r2SCAN-L gives Co2PtSi2 (P4/mbm) (remark: doubtful: it includes the strain energy of another functional's geometry) a formation energy from the elements of -0.4 eV atom⁻¹.